Computed values

Crystal; Symmetry; Functional; Result
RuPtNi2Al2; P4mm, tetragonal; DFT (r2SCAN); density of states within about 0.4 eV of the Fermi level 0.834 states/eV per atom
TiPt3S3TeSe4; Cm, monoclinic; rev-vdW-DF2; "density of states within about 0.4 eV of the Fermi level 0.259 states/eV per atom; energy of mixing from TiPt3S3Se5 and TiPt3S3Te5 in the Cm structure 3.702 meV/atom"